P on Cu's site in amorphous Cu50Ta50, mean over sites
functional: PBEsol on r2SCAN geometries
remark: not checked against measurements; a learned potential made the glass; only 2 sites gave a value
E_sub with μ_P and μ_Cu set to the bulk elements: -1.58 eV

Si3H8* dissociation to SiH3SiHSiH3* + H* on the Si-terminated (011) surface of MnP-type RhSi, axes ordered b < a < c, with a precoverage of 12.6 Si per nm², supercell area of 1.58 nm²
functional: harmonic transition-state theory on RPBE//rev-vdW-DF2
remark: the search may have missed a lower arrangement of the layer; the reactant is unbound in this method, so this means little
log₁₀ of the forward rate constant kf (s⁻¹) at 200 °C: 9.2
log₁₀ of the forward rate constant kf (s⁻¹) at 300 °C: 9.7
log₁₀ of the forward rate constant kf (s⁻¹) at 400 °C: 10.0

alpha-quartz germania (P3121), Va(O)–Hf(Ge) complex, charge +1, spin 1/2, about C1 symmetry, nucleus: Hf with 5 O at 1.88 to 2.40 Å, part of the defect, 4.49 Å from the atom with the most spin
functional: DFT-HSE06
remark: this charge is never the stable one
Voronoi spin population of the atom: 0.000 electrons

layer of atomic F on the Si-terminated C49-TiSi2(021) surface, axes a < c < b, 4.9 F atoms/nm²
functional: RPBE on rescaled rev-vdW-DF2 geometries
remark: the same calculation in rev-vdW-DF2 missed its lab check on pure metals; the real surface would probably be partly covered by its own adatoms
reaction energy per F atom for HF(g) → F* + ½ H2(g), negative if exothermic: -1.04 eV

TS2 of the aqueous GeF3-SiH3 + H2O reaction (Ge–Si cleavage, cluster model of SiGe), 3 further explicit waters, in pure water, associative path; at this point: Ge-Si breaks and H transfer
functional: ωB97M-V/SMD//B3LYP-D4
WBI of the Ge–Si bond to the leaving group: 0.40
IAO atomic charge at the Ge centre: 1.65 e
IAO atomic charge on the departing Si atom: 0.56 e

α-aluminum oxide, Si(Al)–Ga(Al) complex, charge 0, spin 1/2, about C3 symmetry, nucleus: O with 1 Si at 1.81 Å and 2 Al at 1.83 to 1.88 Å, 2.36 Å from the atom with the most spin, mean of 3 alike
functional: DFT-HSE06
remark: this charge is never the stable one
l = 1 component of the spin population in the atom's PAW sphere: 0.022 electrons

hydroxylated MgO(111), with 13.1 bridging OH per nm², reaction O-H* + Si2Cl6 → O-Si(SiCl3)Cl2* + HCl (first ligand exchange; SiCl3 = trichlorosilyl), cell area 0.91 nm²
functional: transition-state theory on rev-vdW-DF2//r2SCAN+rVV10
remark: r2SCAN+rVV10 missed its lab check on barriers
log10 of the rate constant of crossing the barrier in s⁻¹ from the start of the path at 400 °C: 8.7

adsorbate-free Ir (111) facet, C atom (in C2H4; bonded to 2 H and C, and to Ir of the surface; one of 2 alike) of the adsorbed product of the step Et* → CH2=CH2* + H* (earlier: Et is adsorbed alone), adsorbed at a surface density of 0.98 × 10¹⁴ per cm²
functional: RPBE ΔSCF on r2SCAN+rVV10 geometries
remark: the product may have lower forms
C 1s binding energy (referenced to the Fermi level, calibrated to one measured line): 283.06 eV

monolayer HfOF2 in the NbOI2 structure, initialized with a polar distortion and relaxed
functional: DFT (LDA)
remark: not checked against measurements; it has no polar well
valence band edge Ev relative to the vacuum above the top surface: -6.971 eV
CBM vs. vacuum (top surface): -3.460 eV

TiSi (Pnma), Zr on Ti's site
functional: DFT-r2SCAN
remark: not checked against measurements
heat of solution of zirconium (references: bulk Zr and bulk Ti): -0.03 eV

solid Al(C8H11N2)2(Me) (C8H11N2 has SMILES CC(C)N=Cc1ccc[n-]1), molecular crystal, space group P21/c, 8 formula units per primitive cell
functional: rev-vdW-DF2
calculated density: 1.199 g/cm3
unit-cell length along the unique axis: 9.255 Å

silicon carbide (SiC) (P63mc), C-site P impurity at the basal 30° Shockley partial dislocation with Si core, 4H polytype, Burgers vector 1/3⟨1-100⟩, line along ⟨11-20⟩, glide plane (0001), core structure: glide set, with its core atoms paired along the line, one defect per 12.3 Å of line
functional: DFT-r2SCAN
remark: this method missed its lab check in Si
binding energy to the dislocation (positive = attractive) at a Fermi level 0.44 eV above the VBM: 0.99 eV
binding energy to the dislocation (positive = attractive) at a Fermi level 2.44 eV above the VBM: 0.99 eV

hydroxyl-terminated monoclinic HfO2(-111) with 2.3 terminal and 2.3 bridged OH per nm², band of the antisymmetric C-F stretch of CF bonded to C and two F (the higher in wavenumber of 2 such; one mode per cell) at the reacting site after the step OH* + CF3COOH → O2CCF3* + H2O, 1.3 nm² surface cell
functional: r2SCAN+rVV10
remark: the product may have lower forms
avg. bond length (stretching bonds): 1.330 Å
longitudinal interatomic force constant (Cartesian IFC) of the bond: 26.5 eV/Å²
relative contribution of the named vibration to the band: 78 %

amorphous In-Ga-Zn-O (In:Ga:Zn = 1:2:1), O atom (neighbours Ga at 1.94 Å (which has 4 O), Ga at 2.12 Å (5 O), In at 2.15 Å (6 O), In at 2.30 Å (4 O); 2.18 Å from the defect) at an O vacancy with one H 3.5 Å away (charge -1; as H on metal; the missing O was bonded to 1 In and 2 Ga; the metals nearest to the vacant site are In at 1.5 Å, Ga at 1.7 Å, In at 2.6 Å, Ga at 2.9 Å and Ga at 3.2 Å)
functional: LAK ΔSCF on r2SCAN geometries
remark: not checked against measurements; a learned potential made the glass; metals trap two of the electrons, and in HSE06 such forms are almost never as stable as charge +1; without the cell's charged background, about 0.2 eV higher per unit of positive charge
EB(O 1s) − ⟨EB(O 1s, defect-free film)⟩: -1.30 eV

niobium nitride (NbN) (P-6m2), point defect Ga(i)
functional: RPBE on r2SCAN geometries
remark: not checked against measurements
solution energy of Ga relative to bulk Ga: 9.44 eV

Si adatom defect on a suspended 1T-PtSe2 monolayer
functional: DFT-HSE06
q at EF = E_VBM + Eg/2: 0.00 e
highest stable charge state: 0.00 e
most negative stable charge state: -1 e

C diffusion along the Σ17 (410)[001] symmetric tilt grain boundary in fcc Ag
functional: RPBE
remark: the same calculation in r2SCAN missed its lab check
diffusion activation energy along [001], including any defect formation: 0.31 eV
diffusion activation energy along [1-40], including any defect formation: 0.82 eV
activation energy in the easiest direction minus the bulk value: -0.40 eV
activation energy of the triple product sδD_gb minus that of bulk diffusion (easiest direction): -0.86 eV

zinc-blende cadmium sulphide, point defect Bi(S)
functional: r2SCAN with HSE06 band edges
remark: a further charge may be stable; this method missed its lab check
lowest stable charge state: -1 e

monoclinic (P21/c) HfO2 with Gd on 6.25% of the cation sites and compensating vacancies on 1.56% of the O sites, clamped to the polar phase's (111) plane at +3% biaxial strain, in its own lowest orientation, one quasi-random Hf30Gd2O63 cell
functional: DFT-r2SCAN
remark: not checked against measurements
total energy relative to the ferroelectric orthorhombic (Pca2_1) film: -41.2 meV per formula unit

orthorhombic MgZnO2 (Pmc2₁) doped with In at 3.12% of the Zn sites, i.e. 6.6×10²⁰ In per cm³, non-SOC calculation, ordered alloy host at its undoped r2SCAN lattice constants, periodic neutral impurity array
functional: TASK on r2SCAN geometries
remark: not checked against measurements
ratio of doped to pristine band group velocity at the Fermi level, with supercell folding corrected for: 0.93
spectral weight of the unfolded band at the Fermi surface: 73 %
proportion of the band's wavefunction weight on In sites at E = EF: 17 %
fraction of the band on the replaced host atom prior to doping, at the Fermi surface: 1.1 %

SiH3 adsorbed on the CH3O-precovered Si-terminated NbSi2(10-12) surface (7.8 CH3O/nm²), supercell area of 1.53 nm²
functional: r2SCAN+rVV10//rev-vdW-DF2
remark: the same calculation in rev-vdW-DF2 missed its lab check on clean surfaces; the surface itself rearranges; the layer rearranges into a higher form than its reference, and a lower one may exist
E_form using SiH4 gas and H2 gas as references: 0.01 eV
ΔE_ads relative to the clean surface (positive = weaker adsorption): 0.98 eV

added tungsten atom in amorphous SiOₓ at x = 1.5, in the +1 charge state, mean over the most stable site of each cell
functional: DFT-r2SCAN
remark: the glass is a bond-switching model
total spin magnetic moment: 2 μB

amorphous SiO2 with 4.1 OH per nm², band of the C-C stretch of CH2 bonded to C and Si (mixed with the C-C stretch of CH3 bonded to C; rock of CH3 bonded to C; one mode per cell) at the reacting site after the step O-H* + Si(nPr)(OMe)3 → O-Si(nPr)(OMe)2* + MeOH, 1.5 nm² cell
functional: r2SCAN+rVV10
remark: such values missed their lab check in r2SCAN+rVV10; one small patch, and a learned potential made the glass; the product may have lower forms
harmonic wavenumber: 911 cm⁻¹
harmonic band position after H → D exchange: 721 cm⁻¹

cyclopentadiene on the Rh(100) surface
functional: rev-vdW-DF2
shortest interfacial C–Rh bond, adsorbate C to surface Rh: 2.12 Å
shortest interfacial H–Rh bond, adsorbate H to surface Rh: 1.89 Å
largest C-C bond length inside the adsorbate: 1.52 Å
d(C–H) in the adsorbate: 1.15 Å